Calculated properties

formula & space group & experimental value & method & remark & result \\
\hline
Y3Au4Ga7 & Immm & - & r2SCAN & - & cell volume per atom 19.2 Å^3/atom \\
kagome-staircase nickel orthovanadate & - & density 4.86 g/cm³ (powder, X-ray density, X-ray and neutron diffraction) & r2SCAN & - & calculated density 4.93 g/cm³; formation energy ΔEcp relative to the most competing phases -24 meV atom⁻¹; E_coh per atom 5.51 eV/atom \\
AcNiZn2 & Cmcm & - & r2SCAN, for the best-conducting or the mean polarisation & - & lowest plasmon energy (best-conducting or mean polarization) 11.30 eV \\
Pt3GaB & Cmcm & - & r2SCAN & - & cell volume per atom 13.9 Å^3/atom \\
Sc3Co2ZnIn3 & P-6 & - & r2SCAN & the magnetic order is undecided & magnetic moment per atom 0.09 μ_B/atom \\
CaAl2Si2-type BaMg2As2 & - & - & r2SCAN+rVV10 & - & calculated density 4.18 g/cm³; formation energy ΔEcp relative to the most competing phases -126 meV atom⁻¹; E_coh per atom 3.55 eV/atom \\
Ca3CdO4 & Cmmm & - & r2SCANh, of the electrons alone, at long wavelengths & - & refractive index anisotropy (Δn) 0.013; refr. index 1.927 \\
La2Pt4Al3 & Cmce & - & r2SCAN with the coupling to phonons & - & γ (r2SCAN) 15.61 mJ/(mol K²) \\